Calculated properties

crystal, system, functional, remark, (+1/0) charge transition level above the VBM [eV], "dε(+1/0)/dP, referenced to the VBM [meV/GPa]", ∂(E_CBM − ε(+1/0))/∂P [meV/GPa]
4H-SiC, "niobium-on-silicon substitution (Nb_Si), ground-state configuration in each charge state", HSE06, not checked against measurements, 2.09, 9, -7